First-principles data

zircon-type ScVO4 [I41/amd] / r2SCAN / net moment 0.0 μB per atom
Ta2AlLi7O10 [P-1] / r2SCAN / net moment 0.0 μB per atom
KSi2H [P3m1] / r²SCAN+rVV10 / net moment 0.0 μB per atom
BaGe [Cmcm] / PBE / net moment 0.0 μB per atom
ThPbSe3 [Pnma] / r²SCAN+rVV10 / net moment 0.0 μB per atom
NiSb2 [Pnnm] / r²SCAN+rVV10 / net moment 0.0 μB per atom
Pd2Ca5Ge [Cmcm] / r2SCAN / net moment 0.0 μB per atom
CaLi [Pm-3m] / PBEsol / net moment 0.0 μB per atom
Ru2TiSi [Fm-3m] / r2SCAN / net moment 0.0 μB per atom
Mg2Na3SbO6 [C2/m] / r2SCAN / net moment 0.0 μB per atom
Al3ScO6 [R-3] / r2SCAN / net moment 0.0 μB per atom
Tl2EuSb2 [P-3m1] / r2SCAN (remark: the magnetic order is undecided) / net moment 1.4 μB per atom